Q: What does HSE06 give for intermetallic Ca2Zn2CuAl in Cmcm (remark: doubtful)?
A: The mixing energy relative to Ca2Zn3Al and Ca2Cu3Al in the P63/mmc structure is 1.163 meV atom⁻¹.